According to DD-PBE0, a-In-Ga-Zn-O (In:Ga:Zn = 2:2:1) containing an H_i defect (simulation cell of 168 atoms, sample ID 6) (remark: a learned potential made the glass; the activation energy is too high, to judge by measurements; corrected for the glass's own relaxation) has a percolation threshold energy for long-range hopping above the most stable site, charge state +1 of 1.27 eV.

According to ωB97M-V//r²SCAN+rVV10, the etch step (*O)SiF3 + HF(g) + H2O(g) → *OH + H2O(g) + SiF4(g) (HF breaking the last Si-O back bond, with H2O as the proton's relay; once the site has reacted with 2 HF) on a-SiO2, surface OH number density = 4.1 per nm² (initial bond lengths at one Si site: Si–F 1.56, 1.57, 1.57 Å, Si–O 1.60 Å, cell area 1.45 nm²) (remark: r2SCAN+rVV10 missed its lab check on barriers; a higher saddle may lie on the way; a lower path may exist; one patch of a glass that a learned potential made; one site of one small amorphous model; the saddle covers only a later part of the step; the saddle covers only part of the step; the surface is metastable, as it has a lower form) has an activation barrier relative to the adsorbed state of 0.79 eV, a transition state energy with respect to the separated reactants of -0.32 eV, an Ea,rev (from the adsorbed products) of 0.49 eV and a largest cumulative energy rise from any state to a later one on the reaction and desorption pathway of 0.95 eV.

According to rev-vdW-DF2, the reaction OH* → H* + O* on Si-terminated tetragonal MoSi2(112) (remark: not checked against measurements) has a reaction energy relative to isolated adsorbed species, without coadsorbate interactions of -0.08 eV.

According to ωB97M-V/C-PCM//B3LYP-D4, the aqueous cleavage of the Si-N bond of Si(SiH3)(NH2)2-NHSiH3 (a cluster model of silicon-rich nitride) by HF2⁻ (associative attack at 1 molar etchant, with 3 more water molecules included explicitly) (remark: this method missed its lab check; probably overstates the barrier, as another protonated group would leave first; ωB97M-V's Si-N barriers are far below those from measured etch rates) has a Gibbs free energy barrier at 25 °C (largest rise from the reactants or any preceding minimum) of 59.9 kJ mol⁻¹ and a log₁₀(k_TST/s⁻¹) per bond (25 °C, [etchant] = 1 M) of 2.3.

At the rev-vdW-DF2 on r²SCAN+rVV10 geometries level, the reaction Al-O + NH3 → Al-NH2 + H-O of one molecule with one Al-O bond in Al2O3 in non-crystalline form (one bond chosen for a low-lying TS, d(Al–O) = 1.88 Å, ∠Al–O–Al = 94° and 131° from this bond, 5 O on the attacked Al, 3 Al on the leaving O) (remark: not checked against measurements; a learned potential made the glass; other bonds change too; the search is unsure in glasses with a metal) shows an energy of the molecular precursor state relative to the gas-phase molecule plus the empty glass of -0.64 eV.

According to RPBE//rev-vdW-DF2, Ni(dmap)2 adsorbed on Al/Ni-terminated NiAl(110) precovered with 12.2 Al per nm² (1.64 nm² cell, dmap: 1-dimethylamino-2-propoxide) (remark: the same calculation in rev-vdW-DF2 missed its lab check on clean surfaces) has an adsorbate binding energy (negative = attractive) of -0.39 eV and a change in adsorption energy relative to the clean surface (positive = weaker binding) of -0.10 eV.

At the ωB97M(2)//PBE0-D3(BJ) level, the gas-phase reaction Mg(hfac)2 → Mg(hfac) + hfac (hfac: hexafluoroacetylacetonato) (remark: not checked against measurements) shows a bond-breaking enthalpy at 298 K of 539.1 kJ mol⁻¹.

According to DFT-r2SCAN, an O atom (bonded to 2 Ga and 1 Zn; 3.26 Å from the defect) at an O vacancy (charge +2; the missing O was bonded to 1 In, 1 Ga and 1 Zn; nearest metals Zn at 1.9 Å, In at 2.2 Å, Ga at 2.5 Å, Ga at 3.2 Å and Ga at 3.3 Å) in low-density amorphous InGaZnO4 (4.75 g/cm³) (remark: such values missed their lab check; a learned potential made the glass) has a ¹⁷O quadrupole coupling C_Q (eQV_zz/h) of -5.01 MHz and an EFG asymmetry parameter η of 0.25.

At the transition-state theory on r²SCAN+rVV10 level, the reaction Mo(NtBu)2(NMe2)2 → Mo(NtBu)2(NMe2)* + NMe2* (Mo(NtBu)2(NMe2)2 = bis(tert-butylimido)bis(dimethylamido)molybdenum) at a full inhibitor layer of ethanol (bound by EtOH → C2H5O* + ½ H2; 6.7 per nm²), less one molecule per cell, on bare (110) face of tungsten (in-plane cell area 1.48 nm², pressure of the gas 10 Pa) (remark: not checked against measurements; its electronic state is in doubt; the reference layer relaxed to a lower form; with estimated vibrations) shows an Arrhenius activation energy of the reaction from the adsorbed state at 250 °C of 2.76 eV, a log10(A / s⁻¹) for the reaction from the adsorbed state at 250 °C of 9.3, a lg(k/s⁻¹) for the reaction starting from the adsorbed state, 250 °C of -17.3 and a log10(r_fwd / s⁻¹) per site at 250 °C, reverse reaction neglected of -25.7.

According to DFT-r2SCAN, a free-standing 1.79 nm thick (100) film of Cu in Fm-3m (10 atomic layers) has a DOS at EF of 0.288 states/(eV atom).

According to RPBE//rev-vdW-DF2, the reaction NH3* → NH2* + H* on Ru(0001) precovered with 1.3 (Cp) per nm² (1.59 nm² cell) (remark: the clean surface's cell may differ in width) has a ΔΔE_TS (covered − clean, each vs. gas phase) of 0.11 eV.

According to ωB97X-D3(BJ), the gas-phase silylation YCl3 + SiH4 → Y(SiH3)Cl2 + HCl has a first reactant's reacting Y–Cl bond length of 2.43 Å, an Y-Cl Mayer BO (reacting bond, reactant 1) of 1.02, an Y Hirshfeld charge (first reactant) of 0.87 e, an internuclear distance of the reacting H–Si bond in the second reactant of 1.48 Å and a MBO(H–Si) for the reacting bond in the second reactant of 0.96.

At the HSE06-D3//r²SCAN+rVV10 level, NH3 adsorbed at bare 4H-SiC (11-20) (coverage 0.93 × 10¹⁴ cm⁻², molecular state) (remark: the same calculation in r2SCAN+rVV10 missed its lab check) shows an electronic adsorption energy ΔE_ads, exothermic negative of -2.44 eV.

At the HSE06 at r²SCAN's lattice level, Bi on Si's site next to interstitial N in diamond cubic Si in Fd-3m (charge 0, Cs symmetry, local vibrational mode: the highest of 3) shows a vibrational wavenumber in the harmonic approximation using a cell with 64 sites and a single k point of 1048 cm-1.

At the PBEsol on r²SCAN geometries level, Ni migration by the interstitial mechanism in Zr in P63/mmc (remark: not checked against measurements; activation energies built on it missed their lab check) shows a migration energy for three-dimensional diffusion of 0.27 eV.

According to B2GP-PLYP-D3(BJ)//ωB97X-D3(BJ), gaseous WOI2⁻ (doublet, anion of: diiodooxotungsten) has an Eel(quartet) − Eel(doublet) of 0.42 eV.

According to PBEsol ΔSCF on r²SCAN+rVV10 geometries, a surface Ru atom (bonded to 6 Al and 4 Ru, and to F and B of the adsorbate; 0.1 Å above the adsorbate-free surface's top heavy atom; one of 2 alike) beside intact adsorbed BF3 on bare (110) face of RuAl (surface coverage 1.00 nm⁻²) (remark: its lab check passed, but had no case like this; its calibration, in a metal, may not carry over) has a Ru 3d5/2 core-level binding energy (CLBE, Fermi-level reference, aligned to one measured peak) of 278.71 eV.

According to r²SCAN+rVV10, MoOCl4 adsorbed on hydroxylated monoclinic HfO2(-111), with 2.3 terminal OH and 2.3 bridging OH per nm² (coverage 0.76 per nm², intact) (remark: partly dissociated, with a bond stretched by over 18%; a bond of the surface opens) has a surface deformation energy of 2.85 eV, an adsorbate contribution to the deformation energy of 2.61 eV, an adsorbate-surface interaction energy E_int at the adsorbed geometry of -8.05 eV, an Ec^nl contribution to E_ads of -0.63 eV, a ΔZPVE upon adsorption of 0.03 eV and a highest harmonic vibrational frequency of the adsorbate of 1007 cm-1.

According to DFT-PBEsol, ZrO2:In (Pca2₁, 6.25% cation-site substitution, 1.56% of O sites vacant for charge balance) (Zr30In2O63 SQS (one configuration), (001) film, in-plane strain +2% biaxial, single domain, long axis labelled 1, polarization axis labelled 3 with its sense taken from the fluorite parent) (remark: not checked against measurements) has a stiffness tensor element c11 of 243 GPa, a stiffness tensor element c22 of 337 GPa, a stiffness tensor element c33 of 332 GPa, a stiffness tensor element c23 of 108 GPa, a stiffness tensor element c13 of 78 GPa and a stiffness tensor element c12 of 79 GPa.

According to HISS, F on O's site in amorphous In-Ga-Zn oxide (In:Ga:Zn = 1:1:2) (at an O site originally bonded to Zn at 1.94 Å, Zn at 2.00 Å, In at 2.12 Å, Ga at 2.14 Å, Fermi level at the conduction band minimum, against ½F2 and ½O2) (remark: a learned potential made the glass; not checked against measurements; one site in one model) has an energy required to form the defect in charge state -1 of 0.42 eV.

According to HSE06 on r²SCAN+rVV10 geometries, anatase-phase TiO2 with 2 Ga substituted for Ti and 2 H inserted interstitially in a cell of 8 formula units (space group P21, fully optimized lattice, most stable atomic arrangement found) (remark: not checked against measurements) has a computed VBM–CBM gap of 3.69 eV.

At the scalar-relativistic LDA level, the Li–As pair (neutral atoms, isolated) (lowest state found, impact parameter b = 0, vs. Ecm) (remark: not checked against measurements) shows a turning-point distance for a collision energy of 1 eV of 1.617 Å, a turning-point distance for a collision energy of 3 eV of 1.472 Å, a turning-point distance for a collision energy of 10 eV of 1.173 Å, a turning-point distance for a collision energy of 30 eV of 0.902 Å, a turning-point distance for a collision energy of 100 eV of 0.655 Å and a turning-point distance for a collision energy of 300 eV of 0.4561 Å.

According to optB88-vdW//rev-vdW-DF2, atomic carbon overlayer on the iridium (111) surface (slab area 1.03 × 10⁻¹⁴ cm² per cell) (remark: a forced packing, past saturation; lies above a mixture of thinner and denser layers in rev-vdW-DF2) has an average formation energy per adsorbate at a coverage of 13.6 nm⁻², relative to gas-phase CH4 and H2 of 2.99 eV.

At the r²SCAN on r²SCAN+rVV10 geometries level, a Cl atom (in ClMoO2; bonded to Mo, and to Zn of the surface) of the adsorbed product of the step O-H* + MoO2Cl2 → O-MoO2Cl* + HCl on hydroxylated wurtzite ZnO(0001), with 5.6 bridging OH per nm² (coverage 0.92 per nm²) (remark: the slab has an unscreened polarization field; the product may have lower forms) shows a Cl Bader charge (ground state) of -0.66 e, a QTAIM charge of Cl in the presence of the core hole, including the hole's charge of 0.03 e and a Bader electron gain ΔN of the adsorbate in response to core ionization (overestimates the transferred charge) of 0.27.

At the RPBE-D3//r²SCAN+rVV10 level, ZrCp(NMe2)3 adsorbed on bare InP(110) (coverage 0.68 × 10¹⁴ cm⁻², molecular state) (remark: the same calculation in r2SCAN+rVV10 missed its lab check) shows an electronic adsorption energy ΔE_ads, exothermic negative of -1.15 eV.

According to DFT-r2SCAN, an O atom (bonded to 2 Ga and 1 Zn; to 3 Ga and 1 Zn without the defect; 2.90 Å from the defect) at an O vacancy (charge 0; the missing O was bonded to 3 Ga; nearest metals Ga at 1.4 Å, Ga at 1.5 Å, Ga at 2.1 Å, Ga at 3.2 Å and Ga at 3.3 Å) in a-Ga-Zn-O (cation ratio Ga:Zn = 5:1) (remark: such values missed their lab check; a learned potential made the glass) has a ¹⁷O quadrupole coupling C_Q (eQV_zz/h) of 3.47 MHz and an EFG asymmetry parameter η of 0.52.

At the transition-state theory on r²SCAN+rVV10 level, PCl3 adsorbed on amorphous Si3N4 with 4.3 NH2 and 4.3 NH per nm² (1.16 nm² cell, gas at 10 Pa) (remark: not checked against measurements; one patch of a glass that a learned potential made; the adsorbed molecule has a nearly broken bond; the slab has a lower form) shows a log10 θeq of the intact molecule at 250 °C, neglecting reactions of -5.1.

According to DFT-r2SCAN, an O atom (bonded to 3 Ga; 2.83 Å from the defect) at an O vacancy holding one H (charge -1; as H on metal; the missing O was bonded to 2 In and 1 Ga; nearest metals Ga at 1.7 Å, In at 2.3 Å, In at 2.4 Å, Ga at 3.1 Å and In at 3.2 Å) in amorphous In-Ga oxide (In:Ga = 1:1) (remark: such values missed their lab check; a learned potential made the glass; metals trap two of the electrons, and in HSE06 such forms are almost never as stable as charge +1) has a ¹⁷O quadrupole coupling C_Q (eQV_zz/h) of 5.44 MHz and an EFG asymmetry parameter η of 0.38.

At the DFT-r2SCAN level, Ca interstitial in amorphous SiBCN with an H content of 8% (for q = +2, averaged over cells with only the lowest-energy site of each counted) (remark: the glass is a bond-switching model; the guest binds to a flaw of the glass in some cells) shows a QTAIM charge of Ca of 1.52 e and a spin moment of the whole cell (N↑ − N↓) of 0 μ_B.

According to DFT-PBEsol, polar orthorhombic (Pca21) ZrO2 with Cr on 12.5% of the cation sites and compensating vacancies on 3.12% of the O sites (stress-free, one quasi-random Zr28Cr4O62 cell, uniform polarization reversal with oxygen crossing the cation planes, through Pbcm) (remark: not checked against measurements; includes an atom's hop to another site) has a ferroelectric switching energy barrier of 142.7 meV per formula unit, an energy of the switched state referenced to the as-built state, dopants staying on the same sites of 19.8 meV per formula unit and a c-axis spontaneous polarization, half the polarization change on switching of 74.9 μC/cm2.

At the PBEsol ΔSCF on r²SCAN+rVV10 geometries level, a Cl atom (bonded to Ti, and to Si of the surface; one of 2 alike) of intact adsorbed TiCl4 on CoSi2(111) (bare, Si-Co-Si termination) (surface coverage 0.91 nm⁻²) (remark: not checked against measurements; at best metastable, as a reacted form is lower) shows a ΔBE(Cl 2p3/2) vs. Cl bonded to Ti in TiCl4(g) (adsorbate-free surface work function Φ added) of -2.01 eV.

According to ωB97M-V/SMD//B3LYP-D4 with no outer waters, the aqueous conversion of [Cu(H3SiO4)(OH)(H2O)3] (square pyramidal, doublet, ligand bound by 1 O, protonated at O ×3) to [Cu(H2SiO4)(H2O)2] (square planar, doublet, ligand bound by 2 O, protonated at O ×2) (balanced by liquid water; ligand, in any protonation state: silicate) (remark: not checked against measurements) has a standard Gibbs free energy change at 25 °C of 9.9 kJ mol⁻¹.